Calculated properties

| Compound | System | Functional | Energy relative to the unstrained cell [meV/atom] | Mean in-plane stress, positive in tension [N/m] |
|---|---|---|---|---|
| WMoTe₄ | free-standing 2D crystal, strained +1.6% along both in-plane axes | DFT (LDA) | 6.284 | 1.752 |